{"compound": "protolytic ligand substitution of AlH(CH₃)₂(g) with (CH₃)₃CNH₂(g) that produces Al((CH₃)₃CNH)(CH₃)₂(g) and releases H₂(g)", "method": "PBE0-D3(BJ)//ωB97X-D3(BJ)", "remark": "the same calculation in ωB97M-V missed its lab check on activation energies", "activation enthalpy at 298 K relative to the separated reactants on the singlet surface [kJ mol⁻¹]": -12.2}
{"compound": "gas-phase oxidative addition IrCp(CO) + GeH4 → IrH(GeH3)Cp(CO)", "method": "ωB97M-V//ωB97X-D3(BJ)", "remark": "this method missed its lab check on activation energies; strong spin-orbit coupling is left out", "activation enthalpy ΔH‡ at 298 K for the triplet pathway from isolated reactants [kJ mol⁻¹]": 10.0}